[r2SCAN] SrMg2Zn9 [R-3m]: spectral reflectance R(λ) at 450 nm = 75 %, spectral reflectance R(λ) at 550 nm = 73 %, spectral reflectance R(λ) at 633 nm = 70 %, spectral reflectance R(λ) at 650 nm = 69 %
[r2SCAN] MgB₂H₆ [P1]: effective electron mass at 12° to the [11−1] direction = 1.5 mₑ, effective electron mass at 6° to the [1−10] direction = 2.4 mₑ, effective electron mass at 22° to the [101] direction = 3.3 mₑ
[r2SCAN] GaIr₃Sc₂ [P-3m1]: mean Bader basin volume V_Bader of Sc = 9.0 Å3, mean Bader basin volume V_Bader of Ir = 21.2 Å3, mean Bader basin volume V_Bader of Ga = 11.5 Å3
[r2SCAN+U+rVV10] ScCo₂RbBr₈ [C2/m]: mh* along b = 3.4 mₑ, hole effective mass at 20° from the normal to the bc plane = 4.6 mₑ, mh* (20° from c) = 16 mₑ